H4 Na3 Pt1 (Pmmm, no. 47) by anisotropic Eliashberg theory in r²SCAN => superconducting temperature by anisotropic Eliashberg theory in r2SCAN 0.4 K
LiCaPd2H6 (Fm-3m) by anisotropic Eliashberg theory in r²SCAN => superconducting temperature by anisotropic Eliashberg theory in r2SCAN 1.4 K